First-principles data

Crystal & Symmetry & Case & Functional & Result & measured \\
\hline
Nb2C (niobium subcarbide) & No. 60 & - & PBE & formation energy per atom -0.56 eV atom⁻¹ & Nb2C (cph metal sublattice): formation enthalpy = -195 kJ/mol (298 K) \\
WSeTe & No. 186 & uniaxially strained by +2% along [11-20] & optB88-vdW & hole eff. mass (directional harmonic avg.) 0.903 m_0; E(ε) − E(0) 3.976 meV/atom; uniaxial stress σ (positive in tension) 2.595 GPa & - \\
intermetallic LaCu3Pt2 & No. 191 & uniaxially strained by +1.6% along [1-100] & PBE & density of states N(E) averaged over approximately EF ± 0.2 eV 0.289 states/eV per atom & - \\
barium tin titanium oxide Ba2SnTiO6 & No. 123 & under an applied pressure of 6 GPa & rigid-ion Morse (force field) & mean atomic volume 13.0 Å³ per atom & - \\